DFT results

We ran DD-r²SCANH with spin-orbit coupling on Rh2O3(II)-type In2O3 and found that its minimum direct energy gap less the fundamental gap with the dielectric-dependent hybrid DD-r²SCANH is 0.00 eV.
We ran DD-r²SCANH with spin-orbit coupling on In2Si2O7 (P21/c) and found that its minimum direct energy gap less the fundamental gap with the dielectric-dependent hybrid DD-r²SCANH is 0.13 eV.
We ran DD-r²SCANH with spin-orbit coupling on AgScSeS (P3m1) and found that its minimum direct energy gap less the fundamental gap with the dielectric-dependent hybrid DD-r²SCANH is 0.48 eV.
We ran DD-r²SCANH with spin-orbit coupling on AgIn2AsS2 (Cm) and found that its minimum direct energy gap less the fundamental gap with the dielectric-dependent hybrid DD-r²SCANH is 0.00 eV.